Computed values

PET-OMAD-S (machine-learned potential) predicts that NbTa$_{2}$Te$_{6}$(010) in No. 8 (3.6 Å thick) has a surface energy of 0.62 J/m².
GGA-PBEsol predicts that ZrSrO$_{2}$(11$\bar{2}$0) in No. 160 (3.6 Å thick) has a surface energy of 0.50 J/m².
SevenNet-0 (machine-learned potential) gives PdNiGeSi in P21/m a lowest optical phonon at the zone centre (negative if imaginary) of 67.32 cm⁻¹.
PBE+D3(BJ) predicts that a sheet of BiSb3Se2Te4 in Pm (1 layer) (remark: doubtful) has an electron affinity of 4.11 eV.
PET-OMat-S (machine-learned potential) gives a neutral Co self-interstitial (Co$_{i}$) in CoIrSi$_{4}$ in No. 166 (24-atom cell, μ$_{i}$ = μ$_{i}$(pure element)) a defect formation energy of -0.48 eV.
r2SCAN meta-GGA gives Si on the Al site (Si$_{Al}$) in AlCo in No. 198 (doped with 25% silicon) a density of states within about 0.4 eV of the Fermi level of 0.733 states/eV per atom.
DFT-LDA gives Zn$_{2}$SrSi$_{2}$(010) in No. 44 (6.6 Å thick) a computed band gap of 0.00 eV.
GGA-PBEsol predicts that SnTiW$_{2}$S$_{8}$ in No. 12 has a computed band gap of 0.00 eV.